{"formula": "orthorhombic BaSrTiSnO₆", "sg": "Pmmm", "case": "(100)-plane biaxial strain: +1.2%", "xc": "LDA", "directionally averaged hole effective mass (harmonic mean) [m_0]": 1.070, "energy relative to the unstrained structure [meV/atom]": 3.914, "mean in-plane stress (negative in compression) [GPa]": 4.304}